DFT results

Task: estimate the r2SCAN+SOC result for WMo3 (Cmmm).
Answer: volume per atom 15.7 Å^3/atom